Simulation summary

Q: What does DFT (PBE) give for HgZnS2 [P3m1] (+1.6% uniaxial strain along [0001])?
A: The a is 4.003 Å, the unit-cell edge length c is 6.793 Å, the calculated density is 5.816 g/cm³, the average distance from each atom to its closest neighbor is 2.429 Å, the d_min(Zn–first shell) is 2.360 Å and the longest Zn bond length in the first coordination shell is 2.428 Å.